First-principles data

[r²SCAN shifted to the HSE06 gap] NaVWO6 (space group Cm): photon energy at which the direct absorption coefficient reaches 1 μm⁻¹ = 4.50 eV, calculated excess of the optical onset over the energy gap = 0.01 eV, photon energy at which the direct absorption coefficient reaches 10 μm⁻¹ = 5.07 eV, optical absorption coefficient for vertical transitions at a wavelength of 589 nm = 0.00 per μm, η_max of an ideal 0.5 μm thick solar cell (direct transitions only) = 0.0 %
[r2SCAN meta-GGA] SrCaCuAu (space group Amm2): bare intraband plasma frequency ħω_p = 4.24 eV, lowest unscreened intraband plasma energy over electric-field directions = 3.50 eV, position of the lowest plasmon resonance = 8.59 eV, −ε′/ε″ (633 nm) = 0.28, percentage of solar radiation absorbed by an opaque slab = 38 %, daylight transmission at 10 nm thickness = 37 %